Calculated properties

Q: What does r2SCAN meta-GGA give for ZnRuCoTi (F-43m)?
A: The interband imaginary permittivity ε″ at 3 eV is 28 and the interband imaginary permittivity ε″ at 5 eV is 7.6.

Q: What does r2SCAN meta-GGA give for CaPtAuAl5 (Imm2)?
A: The reflection dip wavelength λ_dip is 670 nm and the reflectance at the dip is 54 %.

Q: What does r2SCAN meta-GGA give for PtLaP (I41md)?
A: The P 3p PDOS per atom integrated over occupied states is 3.7 and the phosphorus 3p band centre (filled states only, Fermi level at zero) is -3.78 eV.

Task: estimate the r2SCAN meta-GGA result for LaNi2Si (R-3m).
Answer: interband imaginary permittivity ε″ at 0.5 eV 40, interband imaginary permittivity ε″ at 0.75 eV 29, interband imaginary permittivity ε″ at 1 eV 21, interband imaginary permittivity ε″ at 1.25 eV 21, interband imaginary permittivity ε″ at 1.5 eV 26 and interband imaginary permittivity ε″ at 2 eV 15

Task: estimate the r²SCAN+rVV10 shifted to the HSE06 gap result for C8H18Cl2N6O4Pt (P-1).
Answer: direct optical absorption onset E_onset at 1 μm⁻¹ 5.06 eV, calculated energy difference ΔE (absorption onset minus band gap) 0.50 eV, direct optical absorption onset E_onset at 10 μm⁻¹ 5.16 eV, direct absorption coefficient at 589 nm 0.00 per μm and photovoltaic efficiency limit of a 0.5 μm film from direct optical transitions 0.0 %

Q: What does r²SCAN shifted to the HSE06 gap give for In3GaF6 (Fm-3m)?
A: The direct optical absorption onset E_onset at 10 μm⁻¹ is 3.10 eV, the direct absorption coefficient at 589 nm is 0.00 per μm and the photovoltaic efficiency limit of a 0.5 μm film from direct optical transitions is 5.4 %.

Q: What does r2SCAN meta-GGA give for BaPd2Ge (R-3m)?
A: The interband imaginary permittivity ε″ at 3 eV is 4.8 and the interband imaginary permittivity ε″ at 5 eV is 5.2.

Q: What does r²SCAN+rVV10 give for C6H10CdCl4N2 (P21/c)?
A: The ΔE_f is -0.46 eV per atom.